First-principles data

## Mg2NbPt3 (space group P4/mmm)
r²SCAN results
interband ε2 (0.5 eV): 36
interband ε2 (0.75 eV): 40
interband ε2 (1 eV): 37
interband ε2 (1.25 eV): 41
interband ε2 (1.5 eV): 38
interband ε2 (2 eV): 18

## YPdAu (space group I4mm)
r²SCAN results
field gradient Vzz (Y): -0.44 ×10²¹ V/m²
field gradient's asymmetry (Y): 0.00
field gradient Vzz (Pd): -4.95 ×10²¹ V/m²
field gradient's asymmetry (Pd): 0.00
quadrupole coupling size (Pd): 79.0 MHz
highest NQR line (Pd): 23.7 MHz

## ZnCuZrHf (space group F-43m)
r²SCAN results
mean Bader basin volume (Hf): 16.5 Å³
mean Bader basin volume (Zr): 16.0 Å³
mean Bader basin volume (Cu): 18.7 Å³
mean Bader basin volume (Zn): 19.2 Å³

## Zn2InGa9 (space group P6/mmm)
r²SCAN results
mean Bader charge (Zn): -0.05 e
mean Bader charge (In): 0.19 e
mean Bader charge (Ga): -0.01 e

## Ce4WO10 (space group I4/m)
HSE results
calculated band gap: 1.33 eV

## Au2La4N (space group I4/mmm)
r²SCAN results
reflectance (450 nm): 45 %
reflectance (550 nm): 53 %
reflectance (633 nm): 55 %
reflectance (650 nm): 53 %

## TiGaBa2S5 (space group Cmc2_1)
r2SCAN+rVV10 results
hole mass (along a): 2.7 m_e

## PtSn2 (space group P21/c)
r²SCAN results
states at the Fermi level: 0.43 per eV per atom

## Y3IrAu2 (space group P4/mmm)
r²SCAN results
calculated band gap with spin-orbit coupling: 0.00 eV

## PtRhY2 (space group P4/mmm)
r²SCAN results
absorption of a small sphere in water (400 to 700 nm): 27 μm²/μm³
absorption of a small sphere in water (700 to 1350 nm): 6.4 μm²/μm³

## CrRbF6 (space group R-3)
r2SCAN+SOC results
spin magnetisation: 0.10 T

## Hf4Ru7Si6 (space group Im-3m)
r²SCAN results
mean Bader basin volume (Hf): 12.5 Å³
mean Bader basin volume (Ru): 17.0 Å³
mean Bader basin volume (Si): 14.4 Å³

## Ac2LaRb3Te6 (space group C2/m)
r2SCAN shifted to the HSE06 gap+SOC results
refractive index at 589 nm (perpendicular to the ab plane): 2.45
refractive index at 589 nm (along b): 2.66
refractive index at 589 nm (along a): 2.66

## Be2Pm2GeO7 (space group P-42_1m)
r2SCAN shifted to the HSE06 gap results
refractive index at long wavelengths: 1.85
electronic permittivity: 3.42
refractive index at 589 nm: 1.87
birefringence at long wavelengths: 0.032
birefringence at 589 nm: 0.034
Abbe number: 54

## Al4Zr2C5 (space group R-3m)
r²SCAN results
plasma frequency: 2.32 eV
rms Fermi velocity: 3.71 ×10⁵ m/s
resistivity times mean free path: 40.1 ×10⁻¹⁶ Ω m²
lowest plasma frequency: 1.06 eV
highest plasma frequency: 2.74 eV
resistivity times mean free path along best axis: 30.2 ×10⁻¹⁶ Ω m²

## Ni4Hf3Si2 (space group P-62m)
r²SCAN results
mean Bader basin volume (Hf): 13.2 Å³
mean Bader basin volume (Ni): 13.6 Å³
mean Bader basin volume (Si): 17.5 Å³